Computed values

formula, space group, system, functional, remark, result
W2Mo4RuIr, Pmmm, -, optB88-vdW, -, DOS near EF (about ±0.4 eV) 1.083 states/eV per atom
CrB-type YSi, -, -, r2SCAN+SOC, -, DOS near EF (about ±0.4 eV) 0.493 states/eV per atom
Mn2PtNi6, C2/m, -, r2SCAN meta-GGA, -, DOS near EF (about ±0.4 eV) 0.770 states/eV per atom; DOS spin polarization near EF -49.89 %; highest spin magnetic moment among all atomic sites 3.647 Bohr magnetons
HfTiMo2N2, Pm, "neutral Hf_{i} center, supercell of 24 atoms", HISS, "doubtful: the average over energy may be far from the value at the Fermi level itself, and can even change the other way", DOS near EF (about ±0.4 eV) 0.292 states/eV per atom
AuCu6Ga, P-6m2, "neutral V_{Cu} center (site 2 of 2), supercell of 24 atoms", SCAN, -, DOS near EF (about ±0.4 eV) 0.278 states/eV per atom
BaSi2, P6/mmm, "Mg_{Si} center, substitution level 1/24", DFT (PBEsol), -, DOS near EF (about ±0.4 eV) 0.482 states/eV per atom
TiRh4Al3, P4/mmm, "neutral Ti_{Al} center (site 2 of 3), supercell of 32 atoms", r2SCAN meta-GGA, -, DOS near EF (about ±0.4 eV) 0.583 states/eV per atom
Sr2CuO2Cl2, I4/mmm, "neutral V_{O} center, supercell of 35 atoms", DFT (PBEsol), -, DOS near EF (about ±0.4 eV) 0.102 states/eV per atom
Y3RhZn2, P4/mmm, -, PBEsol+SOC, -, DOS near EF (about ±0.4 eV) 0.723 states/eV per atom
RuPd7, Fm-3m, "neutral V_{Ru} center, supercell of 32 atoms", DFT-LDA, -, DOS near EF (about ±0.4 eV) 1.667 states/eV per atom
Ti2Mo2S7Te, P3m1, "neutral V_{S} center (site 4 of 7), supercell of 36 atoms", v2-sregTM, -, DOS near EF (about ±0.4 eV) 0.425 states/eV per atom; DOS spin polarization near EF 12.72 %; highest spin magnetic moment among all atomic sites 0.464 Bohr magnetons
Ti2CoNi2Si4, P3m1, "neutral Ni_{Co} center, supercell of 36 atoms", SOGGA, -, DOS near EF (about ±0.4 eV) 0.296 states/eV per atom
L12 AuCu3, -, "W_{Cu} center, substitution level 1/24", r2SCAN+SOC, -, DOS near EF (about ±0.4 eV) 0.384 states/eV per atom
Y8GeAs4S3, R-3m, "neutral B_{i} center, supercell of 32 atoms", r2SCAN meta-GGA, -, DOS near EF (about ±0.4 eV) 0.232 states/eV per atom
LaOs2Cu2C, P4/mmm, -, HSEsol+SOC, -, DOS near EF (about ±0.4 eV) 0.479 states/eV per atom
CaFe2BiO6, R3, "Mn_{Fe} center (site 2 of 2), Mn doping level: 12.5%", r2SCAN meta-GGA, -, DOS near EF (about ±0.4 eV) 0.140 states/eV per atom; DOS spin polarization near EF 44.20 %; net spin magnetic moment per cell 35 Bohr magnetons; highest spin magnetic moment among all atomic sites 3.753 Bohr magnetons